Calculated properties

We ran HSE06 on r2SCAN geometries on a Zn atom (bonded to 4 O at 1.95 to 2.07 Å) in a-InGaZnO₄ (cooling rate 3 K/ps) (defect-free, quenched sample 2) (remark: such values missed their lab check; a learned potential made the glass) and found that its ⁶⁷Zn quadrupolar coupling constant C_Q is -20.3 MHz.